{"formula": "Ba3RhIn2", "sg": "C2/c", "xc": "r2SCAN", "5p orbital population per In atom (occupied states)": 2.9, "indium 5p band centre (filled states only, Fermi level at zero) [eV]": -1.52}